DFT results

Calculations on an I substitutional on Te (site 4 of 5) in HfSeTe (space group Cm) (1-in-10 replacement) with TM yield a DOS near E_F (about ±0.4 eV) of 0.266 states/eV per atom.
Calculations on a Pb substitutional on Al (site 2 of 5) in GaAl5As4Sb2 (space group P3m1) (1-in-20 replacement) with SCAN+rVV10 (remark: doubtful: the moment doesn't fit the electron count, so bands are partly filled on this k-mesh) yield a total spin moment m_s of the cell of 0.560 μ_B and a maximum site-projected spin moment of 0.059 μ_B.